Calculated properties

formula & symmetry & case & functional & remark & result \\
\hline
AlN (wurtzite), Sc content 41.7% of cation sites & - & (0001) layer biaxially strained by -3%, one Al$_{28}$Sc$_{20}$N$_{48}$ quasirandom cell, no configurational averaging & HSE06 on r²SCAN+rVV10 geometries & this method missed its lab check & theoretical band gap (counting any defect levels) 4.7 eV \\
β-Si3N4(0001) with 6.0 OH and 6.0 NH per nm² & - & reaction O-[C3H9Si]* + MoO2Cl2 → O-MoOCl2(O[C3H9Si])* at a full inhibitor layer of (dimethylamino)trimethylsilane (bound by SiMe3(NMe2) + H* → SiC3H9* + C2H7N; 2.0 per nm²), 1.50 nm² cell & HSE06-D3(BJ)//r²SCAN+rVV10 & not checked against measurements; the slab has a lower form & transition-state energy (relative to the separated reactants) 2.10 eV; activation barrier (from the adsorbed state) 2.60 eV; reaction energy (from the separated reactants to the adsorbed products) -0.39 eV \\
H interstitial in low-density amorphous InGaZnO$_4$ (4.75 g/cm³) & - & simulation cell of 168 atoms, sample ID 3 & HISS + transition-state theory with r²SCAN prefactors & a learned potential made the glass; the activation energy is too high, to judge by measurements & log10 of the defect's diffusivity in cm²/s (charge +1, at 100 °C) -25.6; log10 of the defect's diffusivity in cm²/s (charge +1, at 200 °C) -20.6; log10 of the defect's diffusivity in cm²/s (charge +1, at 300 °C) -17.3; log10 of the defect's diffusivity in cm²/s (charge +1, at 400 °C) -15.0 \\
amorphous In-Ga-Zn oxide (In:Ga:Zn = 2:2:1) & - & O atom (bonded to 2 In and 1 Ga at 1.93 to 2.14 Å), defect-free, quenched sample 4 & LAK on r²SCAN geometries & such values missed their lab check; a learned potential made the glass & quadrupole coupling C_Q of ¹⁷O 4.54 MHz \\
anatase TiO2 with 1 La for Ti and 1 P for Ti in 8 formula units & - & lowest arrangement found, stress-free, space group P1 & DD-PBE0 on r²SCAN+rVV10 geometries & not checked against measurements; the anatase cell is probably only metastable; the anatase cell is partly reconstructed & theoretical band gap 4.2 eV \\
regular Al-O bond near the interface of Al2O3 on GaN(0001) & - & 1.6 Å into the amorphous Al2O3 from interface 1, the Ga face, (0001), of GaN against Al2O3, total charge 0, reaction: among the atoms of Al-O + H2, a step that breaks Ga-O, O-Al and H-H and forms Ga-H and O-H & r2SCAN & one path at one site in one model; a more direct path may be much lower; only H's modes are counted; not checked against measurements & zero-point correction to the forward barrier (with hydrogen) -0.046 eV; zero-point correction to the forward barrier (with deuterium) -0.033 eV; zero-point correction to the reverse barrier (with hydrogen) -0.074 eV; zero-point correction to the reverse barrier (with deuterium) -0.053 eV; zero-point correction to the reaction energy (with hydrogen) 0.028 eV; zero-point correction to the reaction energy (with deuterium) 0.020 eV \\
OH-terminated amorphous SiO$_2$ (4.1 OH nm⁻²) & - & adsorbed product of the step O-H* + SiMe3(OMe) → O-SiMe2(OMe)* + CH4, adsorbate coverage of 0.69 per nm² & r²SCAN on r²SCAN+rVV10 geometries & one small patch, and a learned potential made the glass; the surface is metastable, as it has a lower form; the product may have lower forms & shift of the vacuum level by the adsorbate (relative to the adsorbate-free surface) -0.19 eV \\
TiAl3-type TaPd$_3$ & - & - & TASK & not checked against measurements & ballistic conductance per area (across the (001) plane) 0.438 ×10¹⁵ S/m²; ballistic conductance per area (across the (100) plane) 0.510 ×10¹⁵ S/m²; ballistic conductance per area (across the (110) plane) 0.552 ×10¹⁵ S/m²; ballistic conductance per area (across the (101) plane) 0.495 ×10¹⁵ S/m²; ballistic conductance per area (across the (111) plane) 0.539 ×10¹⁵ S/m²; ballistic conductance per area (mean over all planes) 0.502 ×10¹⁵ S/m² \\
Cr$_5$B$_3$ & I4/mcm, no. 140 & after r2SCAN structural relaxation & r²SCAN + Boltzmann transport with a constant mean free path & this method missed its lab check & apparent carrier density from the size of the mean Hall coefficient at 295 K 4.48 ×10²² cm⁻³; Hall mobility at 295 K per nm of mean free path 1.77 cm²/(V s) \\
gas-phase dissociative electron attachment e⁻ + Ta(NtBu)(NH2)2 → Ta(NtBu)(NH2)⁻ + NH2 & - & - & r²SCAN-D4//ωB97X-D3(BJ) & not checked against measurements & thermochemical threshold energy at 0 K 3.83 eV \\
gas-phase dissociative ionization e⁻ + c-C4H2F4 → C4HF4 (SMILES FC1(F)[C]=CC1(F)F) + H⁺ + 2 e⁻ & - & parent molecule: 3,3,4,4-tetrafluorocyclobutene & B2GP-PLYP-D3(BJ)//ωB97X-D3(BJ) & this method's mean absolute error is over its lab check's limit & thermochemical threshold energy at 0 K 18.53 eV \\
the aqueous equilibrium [SiO(H2SiO4)(OH)2]²⁻ + H4SiO4 ⇌ [SiO(H2SiO4)(H3SiO4)(OH)]²⁻ + H2O & - & ligand, in any protonation state: silicate & ωB97M-V/SMD//B3LYP-D4 with no outer waters & not checked against measurements, and ωB97M-V/SMD's mean absolute error on binding constants is 8.1 log units & log10 of the equilibrium constant at 25 °C 6.9; standard Gibbs energy of reaction at 25 °C -39.6 kJ/mol \\